Calculated properties

With r2SCAN, we obtain for triclinic Hg$_{2}$LiTe$_{4}$Tl in P1 (remark: doubtful: the gap is so narrow that the bands may be inverted) an electron effective mass m* of 0.04 m_0.
With r2SCAN+D3(BJ)-ATM, we obtain for orthorhombic ordered Hf$_{0.25}$Ti$_{0.75}$O$_{2}$ in Immm (remark: doubtful) an electron effective mass m* of 1.09 m_0.
With r2SCAN, we obtain for palmierite-type Ba$_{3}$Nb$_{2}$O$_{8}$ (ε$_{biax}$ = -1% in the (0001) plane) an electron effective mass m* of 0.45 m_0.
Calculations on monoclinic O$_{8}$SnTi$_{2}$Zn$_{2}$ in C2/m with r2SCAN+rVV10 yield an electron effective mass m* of 1.17 m_0.
With rVV10, we obtain for monoclinic F$_{4}$Sn in C2/c an electron effective mass m* of 0.42 m_0.
Calculations on Cu3Al3SiSe8 in P-4 with MGGAC (remark: doubtful) yield an electron effective mass m* of 0.44 m_0.
Calculations on trigonal AlAs$_{2}$In$_{2}$P in P3m1 with MS1 yield an electron effective mass m* of 0.06 m_0.
Calculations on triclinic ordered RbSbTe$_{0.5}$Se$_{1.5}$ in P1 with SCAN yield an electron effective mass m* of 0.49 m_0.
Calculations on triclinic Ag$_{3}$AuCd$_{2}$O$_{8}$ in P-1 (ε$_{biax}$ = -2.4% in the (010) plane) with PBEsol (remark: doubtful) yield an electron effective mass m* of 1.16 m_0.
With TASK, we obtain for CsNbS3 in Amm2 an electron effective mass m* of 0.98 m_0.
With r2SCAN, we obtain for monoclinic Ba$_{2}$BiLuO$_{6}$ in C2/m an electron effective mass m* of 0.37 m_0.
With WC, we obtain for monoclinic AlIn$_{2}$O$_{6}$Sc in C2/m an electron effective mass m* of 0.30 m_0.